Calculated properties

The (10-10) surface of Li6Pt2Cu (P6/mmm) (slab: large) was studied in BEEF-vdW, on RPBE's structures, where its adsorption energy ΔE$_{ads}$ of CO calculated with the BEEF-vdW functional equals -1.55 eV.
Within r²SCAN+rVV10, a Tl$_{9}$SmTe$_{6}$(1 0 3) slab (I4/m) (remark: perhaps lowered by a distortion) is found to have an E$_{surf}$ of 0.37 J/m2.
ordered Hf$_{0.25}$Ti$_{0.75}$N (Pm$\bar{3}$m) was studied in r²SCAN-L, where its total magnetic moment per atom equals 0.00 Bohr magnetons per atom.
Ba2SrI6 (P-62m) was studied in r²SCAN+rVV10, where its theoretical density equals 5.21 g cm⁻³, its E$_{hull}$ (compound itself excluded from the hull) equals -2 meV atom⁻¹ and its cohesive energy per atom equals 3.73 eV atom⁻¹.
Within r2SCAN, Mg$_{2}$CdZnSe$_{4}$ (Pmn2$_{1}$) is found to have a ΔE$_{f}$ of -1.13 eV atom⁻¹.
In$_{32}$P$_{31}$N (P$\bar{4}$3m) (compare: mixture) was studied in LDA, where its calculated LDA band gap equals 0.32 eV.
The (100) surface of Sc2AgSi2 (P4/mbm) was studied in r2SCAN, where its WF equals 3.27 eV.
a Eu$_{2}$Zn$_{2}$P$_{3}$(1 0 0) slab (C2/m) was studied in r²SCAN+rVV10, where its E$_{surf}$ equals 0.84 J/m2.
Within LDA, YAu$_{2}$Si$_{2}$ (I4/mmm) is found to have a weighted surface energy of the Wulff shape of 1.19 J/m2, a fraction of the Wulff shape covered by the predominant {hkl} family of 50 %, a particle flatness (Wulff model) of 1.208, a particle elongation (Gibbs–Wulff construction) of 1, a sphericity of the Wulff shape of 0.94 and a formation energy at a particle size of 5 nm of -0.496 eV atom⁻¹.
Within r²SCAN+rVV10, the (001) surface of In31WTe16S32 (Cm) (remark: may be polar) is found to have an E$_{surf}$ of 0.47 J/m2.
an In$_{2}$SnTe(01$\bar{1}$2) slab (R3m) was studied in r²SCAN+rVV10 (remark: perhaps lowered by a distortion), where its E$_{surf}$ equals 0.47 J/m2.
TmAgS$_{2}$ (I4$_{1}$md) was studied in HSE06, where its atomic volume equals 21.4 A^3/atom.
Interstitial H (H$_{\mathrm{i}}$) in CoAl$_{2}$ (Fd$\bar{3}$m) was studied in revTPSS, where its change in total magnetic moment of the cell on adding one H atom equals 0.00 μB.
Within r²SCAN+rVV10, the (01-15) surface of Sr2F5 (R-3m) is found to have an E$_{surf}$ of 0.47 J/m2.
BiCd4O(BO3)3 (Cm) was studied in G0W0 from r²SCAN, where its calculated G0W0 band gap equals 4.04 eV.
Sr$_{8}$Mn$_{15}$AgSb$_{16}$ (Cm) was studied in r²SCAN+rVV10, where its B$_{0}$ equals 47 GPa.